First-principles data

We ran r²SCAN on PrScOS2 (P4/nmm) (remark: doubtful: the cell isn't fully relaxed) and found that its net spin moment is 0.38 Bohr magnetons per atom. We ran BEEF-vdW on Y<sub>4</sub>Sb<sub>3</sub>S (No. 25) and found that its formation energy from the elements is -1.25 eV atom⁻¹.